KZnAs in P63/mmc was studied in GGA-PBEsol (remark: without LO-TO splitting), where its highest zone-center phonon frequency equals 243 cm⁻¹.